Calculated properties

crystal  space group  system  method  remark  result
a single W adatom on Mo(110) with Cu in a quarter of its top layer  -  -  transition-state theory on r2SCAN+rVV10  not checked against measurements; the added element's arrangement is assumed  hop frequency per pathway in the easiest direction at 25 °C 1.4e-06 s⁻¹; hop frequency per pathway in the easiest direction at 100 °C 0.0063 s⁻¹; hop frequency per pathway in the easiest direction at 250 °C 93 s⁻¹; hop frequency per pathway in the easiest direction at 400 °C 19000 s⁻¹
gaseous In(acac)3  -  name: tris(acetylacetonato)indium  binary-encounter-Bethe (BEB) theory on G0W0 levels//ωB97X-D3(BJ)  not checked against measurements  total cross section for ionization by electron impact at 70 eV 52.5 Å²; total cross section for ionization by electron impact at 100 eV 52.0 Å²; total cross section for ionization by electron impact at 200 eV 42.5 Å²; total cross section for ionization by electron impact at 500 eV 25.6 Å²; total cross section for ionization by electron impact at 1000 eV 15.7 Å²
the reaction Ti(HI)(NH)I3* → Ti(NH)I3* + HI* on N/Ti-terminated TiN(100)  -  -  harmonic transition-state theory on RPBE//rev-vdW-DF2  -  log10 of the forward rate coefficient in s⁻¹ at 200 °C 13.0; log10 of the forward rate coefficient in s⁻¹ at 300 °C 13.1; log10 of the forward rate coefficient in s⁻¹ at 400 °C 13.1
bare Ge(001)-2×1 surface  -  reaction Si3H8(g) → SiH(SiH3)2* + H* (dissociative adsorption; SiH(SiH3)2 goes to the Sn atom and H to the Ge atom) at neighbouring atoms of two dimers in one row (bare Ge and bare Sn), surface cell area 2.56 nm²  r2SCAN+rVV10  -  ZPE(TS) − ZPE(adsorbed state) -0.08 eV; ΔE<sub>ZPE</sub> of the TS with respect to the separated reactants -0.06 eV; ZPE shift of the initial-state adsorption energy (before reaction) 0.02 eV
bimolecular oxidative-addition reaction between Ir(CH<sub>2</sub>CHCH<sub>2</sub>)(CO)<sub>3</sub>(g) and SiH<sub>4</sub>(g) producing IrH(CH<sub>2</sub>CHCH<sub>2</sub>)(SiH<sub>3</sub>)(CO)<sub>3</sub>(g)  -  -  ωB97X-D3(BJ)  -  r(Si···H) in the product (cleaved bond) 2.61 Å; Si–H Mayer bond order in the product (broken bond) 0.10; newly formed Ir–Si bond distance in the product 2.40 Å; BO_Mayer(Ir–Si) of the new bond in the product 0.75; newly formed Ir–H bond distance in the product 1.62 Å; BO_Mayer(Ir–H) of the new bond in the product 0.76
an extra La atom in densified amorphous SiO2  -  Fermi level at mid-gap  DD-PBE0 on r2SCAN geometries  not checked against measurements; the glass is a bond-switching model  stable charge state q 3 e
Pca21 Al:ZrO<sub>2</sub> (12.5% Al on the cation sublattice, 3.12% compensating V_O on the O sublattice, dopants filling adjacent (001) cation planes in sequence)  -  fully relaxed Zr<sub>28</sub>Al<sub>4</sub>O<sub>62</sub> supercell, single-domain, x_1 along the long axis and x_3 along P, with P referenced to fluorite  HSE06  not checked against measurements; the polar phase is strongly distorted  stiffness coefficient C44 66 GPa; stiffness coefficient C55 5 GPa; stiffness coefficient C66 83 GPa
zinc-blende InP  F-43m  In on P's site, charge -1, spin 1/2, about Cs symmetry, nucleus: In with 3 P at 2.56 to 2.61 Å and 1 In at 2.65 Å, 2.65 Å from the atom with the most spin, mean of 2 alike  PBEsol on HSE06 geometries  -  net unpaired spin inside the atomic Voronoi polyhedron 0.038 electrons
a single In adatom on bare NiAl(110)  -  -  transition-state theory on RPBE with r2SCAN+rVV10's prefactor  the same calculation in r2SCAN+rVV10 missed its lab check on barriers; only a scale, as the barrier is under 3 kT  hop frequency per pathway in the easiest direction at 25 °C 1e+12 s⁻¹; hop frequency per pathway in the easiest direction at 100 °C 1.1e+12 s⁻¹; hop frequency per pathway in the easiest direction at 250 °C 1.2e+12 s⁻¹; hop frequency per pathway in the easiest direction at 400 °C 1.3e+12 s⁻¹
a-InGaZnO (In:Ga:Zn = 5:1:6)  -  O atom (neighbours Ga at 1.82 Å (which has 5 O), Zn at 1.94 Å (4 O), In at 2.10 Å (6 O)), sample 6, generated by quenching, no defect introduced, smeared by 1 eV, energy axis anchored to the peak position measured for ZnO  LAK with a full core hole on r2SCAN geometries  such values missed their lab check; a learned potential made the glass  oxygen K-edge photoabsorption onset (defined by σ reaching 0.25 Mb) 532.20 eV; O K-edge XAS centroid (528–548 eV) 538.45 eV; energy of the 1st of 2 peaks in the oxygen K-edge X-ray absorption spectrum 534.2 eV; energy of the 2nd of 2 peaks in the O K-edge XANES 539.1 eV
α-cristobalite SiO2(101) with 4.9 single silanols per nm²  -  etch step (*O)2SiF2 + HCl(g) + NH3(g) → (*O)SiClF2 + *OH + NH3(g) (HCl breaking the Si-O back bond, with NH3 as the proton's relay; once the site has reacted with 1 HF), 1.63 nm² cell  RPBE//r2SCAN+rVV10  r2SCAN+rVV10 missed its lab check on barriers; a better way to the gas may need less; a higher saddle may lie on the way; a proton is already shared or passed in the adsorbed state; the saddle covers only a later part of the step  overall activation barrier including desorption (largest uphill energy difference from any state to a later one) 1.65 eV
monoclinic hafnium oxide  #14  O-site P, O site with CN = 3, P off-center, q = -1, defect conc. 1E20/cm3, excl. free-carrier scattering, direction-averaged  PBEsol (partly with r2SCAN force constants) + T-matrix and Boltzmann transport  the same calculation in r2SCAN missed its lab check on dopants that give free carriers; the host's anharmonic force constants fit less well than usual  lattice thermal conductivity at 300 K with defect scattering from the mass difference only 13.0 W/(m K)